First-principles data

- Ca1 Fe1 O2 (space group P-421m), V_Fe^{0} defect: r2SCAN+U change of the net moment by a vacancy 2 μB
- Al3 Mn1 (space group Cmcm): r²SCAN volume 15.2 Å³ per atom
- perovskite CaSnO3: DD-RSH-CAM with spin-orbit coupling calculated excess of the least direct gap over the band gap by DD-RSH-CAM 0.00 eV
- O1 Sb2 Se2 (space group C2/m): r2SCAN+D4 net magnetic moment 0.00 μB per atom
- two-layer pseudowollastonite (CaSiO3) (space group C2/c): DD-r2SCANH calculated band gap 8.65 eV
- Mn2Fe7 (space group P-3m1), interstitial Br: r²SCAN volume that one added Br atom takes up 23.8 Å³, change of the cell's net moment with one Br atom added 1.43 μB
- MgAg2Cd (space group Fm-3m): r²SCAN mean energy of a set of vacancies 0.54 eV
- Li1 O48 Pb24 (space group P-4), spin-unpolarized: r²SCAN volume 14.0 Å³ per atom
- ordered GeTe0.875S0.125 (space group P-1): r2SCAN+D4 bulk modulus 23 GPa
- Ba1 Li1 P1 (space group P63/mmc): r2SCAN+rVV10 volume 25.4 Å³ per atom
- Al3 C8 V12 (space group P63/mcm), Cu_i defect: PBEsol binding energy of one added Cu atom -2.27 eV, volume that one added Cu atom takes up 10.2 Å³, change of the cell's net moment with one Cu atom added 0.00 μB
- Heusler CuAuZn2 (space group Fm-3m), (211) surface: PBEsol work function 4.60 eV
- Co4B3 (space group C2/c): r²SCAN bulk modulus 261 GPa
- PdSe2 (space group C2/c): HSEsol formation energy -0.41 eV per atom
- As4 Mo3 Ti1 (space group Pm), (10-1) face: RPBE adsorption energy of H by RPBE -0.63 eV, adsorption energy of OH by RPBE -1.44 eV, adsorption energy of H less that of OH by RPBE 0.82 eV
- Cu3 Ga2 Mn3 (space group R3m): r²SCAN net magnetic moment 0.50 μB per atom
- fergusonite PrNbO4: r²SCAN bulk modulus 110 GPa
- Ca4Mg3H14 (space group P-62m): DD-RSH-CAM calculated excess of the least direct gap over the band gap by DD-RSH-CAM 0.03 eV
- Au2 Hf1 (space group I4/mmm): r²SCAN elongation of the equilibrium shape 1.27, flatness of the equilibrium shape 1, share of the equilibrium shape on its main form of face 54 %, mean surface energy of the equilibrium shape 1.409 J/m², formation energy of a 5 nm particle -0.382 eV per atom, sphericity of the equilibrium shape 0.91
- As12 P1 Sb3 Si8 Zn8 (space group C2): r2SCANh volume 22.2 Å³ per atom
- Al31 Bi16 Rh1 Sb16 (space group C2): r2SCAN+rVV10 calculated band gap 0.11 eV
- Ca1 Cd2 Pt1 (space group Cmcm): r²SCAN density 8.60 g/cm³, energy above competing phases -20 meV/atom, cohesive energy 3.10 eV/atom, states at Fermi level 0.48 per eV per atom
- Ca1 Cd1 O2 (space group P4/mmm): r²SCAN net magnetic moment 0.00 μB per atom
- As5 La1 (space group P21/m): r²SCAN density 5.82 g/cm³, energy above competing phases 26 meV/atom, cohesive energy 3.63 eV/atom
- Co4 Ge7 Ti4 (space group I4/mmm), V_Ti^{0} defect, Ti-rich growth conditions: r²SCAN formation energy 2.26 eV
- As2 Ga2 Sr1 (space group P2/m): HSE06 volume 24.5 Å³ per atom
- La4 Pt3 Si1 (space group Pmm2): r2SCAN+rVV10 net magnetic moment 0.00 μB per atom
- B2 Ge1 Mg2 Rh5 (space group P4/mbm): r²SCAN formation energy -0.68 eV per atom
- ReTeSe (space group F-43m): an optimally tuned hybrid (PBE-based) tuned share of exact exchange at short range 17.9 %, spread of the Wannier function that it's tuned on 3.63 Å²
- Ca5 La1 Pd6 (space group Amm2), spin-unpolarized: r²SCAN formation energy -0.72 eV per atom
- Ca1 F6 Sn1 (space group R-3): HSE06 calculated least direct gap 8.15 eV, calculated band gap with spin-orbit coupling 8.11 eV
- Al5 Cu3 Sr1 (space group Cmcm): r2SCAN, from the Fermi surface mean plasma frequency 4.37 eV